Ta4InC2P in P-6m2
functional: r2SCAN
unit-cell parameter a: 3.236 Å
lattice parameter c: 12.85 Å
mass density: 12.73 g/cm^3
mean nearest-neighbor separation: 2.339 Å

PdPtNi₂ in P4/mmm
functional: SevenNet-0 (machine-learned potential)
cell volume per atom: 13 Å^3/atom

TiTaNb₄N₆ in P-6m2
functional: HSE06
cell volume per atom: 10 Å^3/atom

Ag8In3Sn in Imm2
functional: SevenNet-0 (machine-learned potential)
aggregate shear-wave velocity VS: 1.082 km s⁻¹
Debye temperature from elastic wave velocities: 135.2 K

TiV₂Ir in F-43m
functional: MS1
formation energy per atom: -0.6 eV per atom

HfZrSi in P4/nmm
functional: HSE06
remark: without LO-TO splitting
highest-frequency Γ mode without LO–TO splitting: 338 cm-1

CdRhF₆ in R-3
functional: r2SCAN
wavenumber of the lowest-lying optical phonon at the Brillouin zone centre (negative if imaginary): 118.2 cm-1

GeO in Imm2, at 2 GPa
functional: rVV10
cell volume per atom: 17 Å^3/atom

L21 ZrRu₂Sn, +0.5% (001) biaxial strain
functional: PBEsol
cell volume per atom: 16 Å^3/atom

V₆Mo₃MnCr₂ in Cmmm, [010] axis strained uniaxially by -1.2%
functional: HSE06
density of states within about 0.4 eV of the Fermi energy: 0.585 states/eV per atom

Zn₅Ga₂S₈ in I-4m2
functional: PBEsol
bulk modulus B: 64 GPa

TiPtS₃Se in P3m1
functional: r2SCAN+D3(BJ)
formation energy per atom: -1.0 eV per atom